Within revPBE, Cd substituting for Li in CsLi2Cl3 (space group Cmcm) (1 in 8) is found to have a total spin magnetic moment of the cell of 1 μ_B and a max. atomic spin moment m$_s$ of 0.538 μ_B. Fe1 Mn1 Ti1 V1 (space group P4mm) was studied in PET-OMat-S (machine-learned potential), where its ΔH$_f$ equals -0.3 eV per atom.